DFT results

| formula | system | theory | remark | result |
|---|---|---|---|---|
| the reaction CH2CCH* → CHCCH* + H* on Co/Si-terminated CoSi2(110) | - | harmonic transition-state theory on optB88-vdW//rev-vdW-DF2 | the same calculation in rev-vdW-DF2 missed its lab check on barriers | log10 of the forward rate constant in s⁻¹ at 200 °C 2.4; log10 of the forward rate constant in s⁻¹ at 300 °C 4.3; log10 of the forward rate constant in s⁻¹ at 400 °C 5.7; log10 of the reverse rate constant in s⁻¹ at 300 °C, per site at unit coverages 8.9 |
| Si nitride Si-N scission by HF (Si(NH₂)₂(OH)-NH₂ cluster, aqueous phase) | 3 further explicit waters, etchant at 1 mol/L, associative path | LC-ωPBE-D3(BJ)/SMD//B3LYP-D4 | this method missed its lab check | G_rel of the reactant complex (RC) at 25 °C, with the infinitely separated reactants set to zero -14.4 kJ/mol; Gibbs free energy of the first transition state (Si-F bond formation) relative to the separated reactants at 25 °C 9.7 kJ/mol; Gibbs free energy of the first intermediate (adduct) relative to the separated reactants at 25 °C -52.2 kJ/mol; relative Gibbs energy of the adduct INT2 (25 °C, separated reactants as zero) -48.0 kJ/mol; Gibbs energy at 25 °C of the second transition state, where the silicon–nitrogen bond breaks, referenced to infinitely separated reactants -28.5 kJ/mol; G_rel of the product complex (25 °C, reference: infinitely separated reactants) -91.3 kJ/mol |